First-principles data

formula	space group	system	method	result
Ru2FeSn	Fm-3m	-	AM05	density of states N(E) averaged over approximately E$_{F}$ ± 0.2 eV 0.690 states/eV per atom; mean magnitude of the group velocity on the Fermi surface 3.296 10⁵ m/s; spin polarization near the Fermi level 53.76 %; polycrystalline shear modulus in the Voigt-Reuss-Hill approximation 96.27 GPa; aggregate Young's modulus Y (VRH) 252.3 GPa; single-crystal elastic constant C11 318.2 GPa
HfTi$_{2}$CN$_{2}$	P3m1, trigonal	(11$\bar{2}$0) biaxial strain, ε = -3%	DFT-PBEsol	a-axis length 3.028 Å; unit-cell parameter c 7.260 Å; ρ 8.842 g/cc; average nearest-neighbor distance ⟨d$_{NN}$⟩ 2.088 Å; d$_{min}$(C–first shell) 2.089 Å; longest C–neighbour distance in the first coordination sphere 2.202 Å